Crystal  Symmetry  Case  Theory  Remark  Result
wurtzite AlN with Y on 8.33% of the cation sites  -  (0001) film at -2% biaxial strain, one quasi-random Al44Y4N48 cell, lowest unconstrained path found for polarization reversal in 48 formula units  HSE06 on r²SCAN+rVV10 geometries  not checked against measurements  barrier height for polarization switching 69.6 meV per formula unit
free-standing Hf0.5Zr0.5O2 slab (parent phase: monoclinic P21/c, orientation: (-111), cation layers: 6)  -  Hf and Zr in alternate planes, with 2 H2O taken up on each face, doped with 1 Si for Hf per 44 Å² cell, dopants in the second cation layer at the face with the higher vacuum level before doping  r²SCAN on r²SCAN+rVV10 geometries  not checked against measurements; sensitive to the arrangement of H  vacuum-level offset relative to its undoped value (high-E_vac face minus low-E_vac face, labelled prior to doping) -0.67 eV
zinc-blende GaAs  -  Ir_Ga, charge 0, spin 1, about Cs symmetry, nucleus: Ir with 4 As at 2.38 to 2.41 Å, part of the defect and with the most spin  r²SCAN on HSE06 geometries  the ground state is unsure  N↑ − N↓ in the atom's Voronoi cell 0.885 electrons
breakdown of Al(C2H5)2Cl already adsorbed on Al/Ru-terminated RuAl(110) into Al(C2H5)Cl* and C2H5*  -  -  rev-vdW-DF2  this method missed its lab check  barrier height from the adsorbed reactant to the transition state 0.19 eV; TS energy vs. gas-phase reactant -2.16 eV
non-crystalline In–Ga–Zn oxide with [In]:[Ga]:[Zn] = 3:2:1  -  O atom (bonded to 3 In and 1 Ga; 3.44 Å from the defect) at interstitial H (charge +1; as a hydroxyl; nearest metals Zn at 2.4 Å, In at 2.6 Å, Zn at 2.8 Å, Ga at 3.2 Å and Ga at 3.4 Å)  LAK on r²SCAN geometries  such values missed their lab check; a learned potential made the glass  ¹⁷O NMR quadrupolar coupling parameter C_Q -2.36 MHz
(110) NiF2 surface  -  top Ni atom (originally bonded to 5 F) carrying 2 hfac (the surface has 2 F fewer), in-plane supercell area: 1.20 nm2  r²SCAN+rVV10  crowded by its periodic images  Bader charge q of the nickel atom 1.48 e; total Bader charge of the ligands -1.41 e; Δz(Ni), outward positive 0.23 Å; minimum Ni-surface bond length 1.99 Å; number of remaining Ni–surface bonds 4
product complex of the gas-phase protolysis MoHCp(CO)3 + CH3OH → MoH(CH3O)(CO)3 + CpH  -  total electron spin 0  ωB97X-D3(BJ)  -  ΔS with respect to the free reactants at 298 K and 1 bar -166.8 J/(mol K); net charge of the first reactant fragment from Hirshfeld population analysis 0.30 e
Zn_4 cluster on Si(100)-(2×1) with H on both dimer atoms, one apiece  -  adsorbed without reacting with the surface  PBEsol  the same calculation in r2SCAN+rVV10 missed its lab check  flat-lying to heaped or upright conversion energy 0.12 eV
migration of atomic nitrogen into the Ru(10-15) stepped surface  -  4.9 nitrogen adatoms per square nanometer (5 per cell), all left on the surface but the most weakly bound, which moves from its best surface site to its best buried site no deeper than 2.15 Å  RPBE on rescaled rev-vdW-DF2 geometries  not checked against measurements; a lower route may have been missed  overall barrier height excluding zero-point energy 1.68 eV
non-crystalline In–Ga–Zn oxide with [In]:[Ga]:[Zn] = 2:1:3  -  Zn atom (bonded to 4 O; 3.93 Å from the defect) at an O vacancy holding two H (charge 0; as two H on metals; the missing O was bonded to 1 Ga and 3 Zn; nearest metals Zn at 1.9 Å, Zn at 2.0 Å, Zn at 2.5 Å, Ga at 3.2 Å and Zn at 3.3 Å)  r²SCAN  such values missed their lab check; a learned potential made the glass  ⁶⁷Zn quadrupole coupling C_Q (eQV_zz/h) 30.7 MHz; asymmetry parameter of the nuclear quadrupole interaction 0.31
diffusion of the pair of substitutional Ge and a vacancy on Al sites along the Σ5 (210)[001] symmetric tilt grain boundary in L12 Al3Sc  -  -  r²SCAN  not checked against measurements  E_seg relative to the same defect in bulk Al3Sc (negative = bound) -1.26 eV
hexagonal MoP  P-6m2  vanadium at the Mo position  PBEsol on r²SCAN geometries  not checked against measurements  V impurity formation energy, referenced to bulk V and bulk Mo -0.33 eV
hydroxylated (001) face of anatase-phase TiO2 bearing 4.7 terminal OH groups per square nanometer  -  surface Ti atom (bonded to 5 O, and to Cl of the adsorbate; 1.6 Å below the adsorbate-free surface's top heavy atom; one of 2 alike) beside intact adsorbed TiCl4, 0.78 nm⁻² coverage  r²SCAN ΔSCF on r²SCAN+rVV10 geometries  its lab check passed, but had no case like this; the real surface's full reconstruction is left out; a bond of the surface opens; less sure for a transition metal in a compound  Ti 2p3/2 CLS relative to the substrate component -0.14 eV; initial-state term of ΔE_B(Ti 2p3/2) relative to the substrate line -0.29 eV; relaxation contribution to the Ti 2p3/2 chemical shift with respect to the substrate peak 0.15 eV
non-crystalline In–Ga–Zn oxide with [In]:[Ga]:[Zn] = 2:1:1  -  O atom (bonded to 1 In and 2 Ga; 3.94 Å from the defect) at interstitial H (charge -1; as a hydroxyl; nearest metals Ga at 2.4 Å, In at 2.5 Å, Ga at 2.7 Å, Zn at 2.7 Å and In at 2.7 Å)  r²SCAN  such values missed their lab check; a learned potential made the glass; metals trap two of the electrons, and in HSE06 such forms are almost never as stable as charge +1; includes a lasting rearrangement of the glass  ¹⁷O NMR quadrupolar coupling parameter C_Q 6.32 MHz; asymmetry parameter of the nuclear quadrupole interaction 0.13
non-crystalline In–Ga–Zn oxide with [In]:[Ga]:[Zn] = 3:1:1  -  O atom (neighbours Ga at 1.85 Å (which has 5 O), Zn at 2.06 Å (5 O), In at 2.11 Å (4 O), In at 2.20 Å (6 O); 3.53 Å from the defect) at an O vacancy holding one H (charge 0; as H on metal; the missing O was bonded to 3 In; nearest metals In at 2.0 Å, In at 2.1 Å, In at 2.1 Å, Ga at 3.5 Å and In at 3.8 Å)  LAK on r²SCAN geometries  a learned potential made the glass; it may ionize in a larger cell; this form is never the stable one in HSE06  s-projected atomic spin population (PAW sphere) 0.011 electrons; l = 1 projected spin population in the atom's PAW augmentation sphere 0.080 electrons
(100) ScF3 at the fivefold site  -  reaction Sc(CH3COO)3* → Sc vacancy + Sc(CH3COO)3(g) at a top Sc atom (originally bonded to 5 F), in-plane supercell area: 1.62 nm2  RPBE//r²SCAN+rVV10  not checked against measurements; a state may be metastable; includes a rearrangement of the surface; the vacancy's form may be peculiar to r2SCAN+rVV10  E_des of the etch product 3.13 eV
monoclinic ZrO2  -  (La_Zr–Cl_O) defect complex, charge +1, spin 1/2, on the O site with 3 Zr at a mean 2.09 Å, about C1 symmetry, nucleus: Zr with 6 O at 2.04 to 2.23 Å and 1 Cl at 2.60 Å, 4.94 Å from the atom with the most spin  HSE06  this charge is never the stable one; the isotropic part is numerically unsure by about 3 MHz; the isotropic part lacks core polarization  A(⁹¹Zr) principal value (smallest in magnitude) -5.93 MHz; zirconium-91 principal hyperfine coupling (intermediate in magnitude) -6.34 MHz; ⁹¹Zr principal hyperfine coupling constant of largest magnitude -16.5 MHz
surface reaction SiH2Cl2* → SiHCl2* + H* on silicon-terminated NbSi2(10-12) precovered with 3.9 N(CH3)2/nm²  -  periodic surface cell of 1.53 square nanometres  r²SCAN+rVV10//rev-vdW-DF2  the same calculation in rev-vdW-DF2 missed its lab check on clean surfaces' barriers; an adsorbed state may be short-lived; it may split as it lands; the surface itself rearranges; the layer rearranges into a higher form than its reference, and a lower one may exist; getting through the layer probably has a higher barrier  barrier height from the adsorbed reactant to the transition state 0.13 eV
the gas-phase protolysis Ga(CH3)3 + (CH3)2NNH2 → Ga(CH3N(CH3)NH)(CH3)2 + CH4  -  -  PBE0-D3(BJ)//ωB97X-D3(BJ)  -  Δ_rH(298 K) -68.3 kJ mol⁻¹
cubic AlAs  F-43m  In_Al at the As core of the 30° Shockley partial dislocation, Burgers vector 1/6⟨112⟩, line along ⟨110⟩, glide plane (111), core structure: glide set, with its core atoms paired along the line, one defect per 16.1 Å of line  HSE06 on r²SCAN geometries  not checked against measurements  ground-state charge of the core-segregated defect with E_F at the middle of the band gap 0.00 e; ground-state charge of the defect in bulk material away from the dislocation, E_F at the middle of the band gap 0.00 e
gallium zinc oxide (amorphous, 2 Ga per 1 Zn)  -  H atom (of a hydroxyl; nearest O at 0.987 and 1.74 Å; its O has Ga at 1.84 Å (which has 4 O), Zn at 1.89 Å (4 O)) at interstitial H (charge +1; as a hydroxyl; nearest metals Zn at 2.4 Å, Ga at 2.5 Å, Ga at 2.8 Å, Ga at 2.8 Å and Ga at 2.9 Å)  r²SCAN  such values missed their lab check, which had only other elements; a learned potential made the glass; includes a lasting rearrangement of the glass  C_Q(²H) 0.223 MHz; asymmetry parameter of the nuclear quadrupole interaction 0.11
aqueous cleavage of the Si-Si bond of Si(OSiH3)(SiH3)(OH)-SiH3 (a cluster model of silicon with oxygen) by F⁻  -  3 added explicit waters, c(etchant) = 1 mol/L, along the associative path  PBE0-D3(BJ)/SMD//B3LYP-D4  this method missed its lab check  ΔG‡(25 °C, largest rise from reactants or any earlier minimum) 49.7 kJ mol⁻¹; lg(k/s⁻¹) per bond from Eyring theory at 25 °C and c(etchant) = 1 mol/L 4.1
fluorinated monoclinic HfO2(-111), with 18.3 F per nm²  -  F atom (in F3S, which has no bond to the surface; bonded to S; one of 3 alike) of reacted SF4 (split into F3S (with no bond to the surface) and F (on Hf)), coverage 0.76 per nm²  r²SCAN ΔSCF on r²SCAN+rVV10 geometries  its lab check passed, but had no case like this; the surface is metastable, as it has a lower form; other products may be lower  F 1s core ionization energy (relative to the vacuum level of the surface with no adsorbate, calibrated using one experimental peak) 695.92 eV
clean Co(0001)  -  C atom (in CH3Al; bonded to 3 H and Al) of reacted AlHMe2 (split into CH3Al (on Co), H (on Co) and CH3 (on Co)), 1.19 nm⁻² coverage  r²SCAN ΔSCF on r²SCAN+rVV10 geometries  its lab check passed, but had no case like this; other products may be lower; the hole is probably overscreened in this small cell  C 1s BE (vs. E_F, one-point calibration to experiment) 283.67 eV
gallium zinc oxide (amorphous, 5 Ga per 1 Zn)  -  Ga atom (bonded to 4 O at 1.84 to 1.89 Å), pristine, quenched model 4  HSE06 on r²SCAN geometries  such values missed their lab check; a learned potential made the glass  ⁷¹Ga quadrupolar coupling constant C_Q 12.7 MHz
cubic ordered ZnSe0.25S0.75  P-43m  Li_Zn, ordered alloy, elemental reference states for all atomic chemical potentials  r²SCAN with HSE06 band edges  not checked against measurements  defect formation enthalpy with the Fermi energy at midgap -0.44 eV; preferred defect charge q with the electron chemical potential at mid-gap -1 e
a-SiO2 (normal density, bond-switching model)  -  reaction Si-O + HCl → Si-Cl + H-O of one molecule with one Si-O bond, for one 1.63 Å Si–O bond selected for low product energy, attacked Si coordinated by 4 O, leaving O by 2 Si, Si–O–Si angle 130°  r²SCAN on r²SCAN+rVV10 geometries  the same calculation in r2SCAN+rVV10 missed its lab check on reaction energies; the glass is a bond-switching model  E(product) − E(empty glass) − E(free molecule) 0.04 eV
an O vacancy with added S near the interface of amorphous SiO2 on amorphous InGaZnO4  -  3.3 Å into the amorphous InGaZnO4 from interface 1  HISS  one site in one model; a metastable level in HSE06; the same calculation in HSE06 missed its lab check  ε(+1/0) − E_VBM, a-InGaZnO4 1.51 eV
isolated Ta adatom on Al(100)  -  -  PBEsol  the same calculation in r2SCAN+rVV10 missed its lab check on barriers; the adatom is metastable, as it's lower once it enters or rearranges the surface  surface exchange barrier 0.099 eV
reaction Ni(EtCp)2(g) + 3 Al(N(CH3)2)3(g) → NiAl3(s) + 23/2 C2H2(g) + 9 HCN(g) + 20 H2(g)  -  -  rev-vdW-DF2  this method missed its lab check, putting depositions too far uphill  ZPE-uncorrected reaction energy (electronic energies only) 48.98 eV; reaction free energy ΔG(T = 200 °C, p_i = 1 bar for each gas) 18.16 eV; reaction free energy ΔG(T = 300 °C, p_i = 1 bar for each gas) 12.96 eV; reaction free energy ΔG(T = 400 °C, p_i = 1 bar for each gas) 7.70 eV
wurtzite AlN  P63mc  Be on Al's site next to Y on Al's site, charge 0, spin 1/2, about C1 symmetry, nucleus: Y with 5 N at 2.13 to 2.87 Å, part of the defect, 2.19 Å from the atom with the most spin  HSE06  the isotropic part lacks core polarization  smallest-magnitude principal value of the ⁸⁹Y hyperfine tensor -27.6 MHz; ⁸⁹Y principal hyperfine coupling constant (intermediate in magnitude) -28.0 MHz; largest-magnitude principal value of the ⁸⁹Y hyperfine tensor -64.2 MHz
ordered Hf0.5Zr0.5O2  Pc  (Ga_Hf–Ga_Hf) defect complex, polar orthorhombic phase, Hf and Zr in alternate (001) planes, charge -1, spin 1/2, about C1 symmetry, nucleus: O with 1 Ga at 1.90 Å and 1 Zr at 2.19 Å, with the most spin  HSE06  this charge is never the stable one  isotropic ¹⁷O hyperfine constant A_iso -46.3 MHz; uniaxial hyperfine constant b of the oxygen-17 nucleus (A∥ = a + 2b) -110 MHz; ¹⁷O C_Q -11.4 MHz; nuclear quadrupole coupling asymmetry η 0.67; N↑ − N↓ in the atom's Voronoi cell 0.710 electrons; s-projected spin magnetization within the atom's PAW sphere 0.011 electrons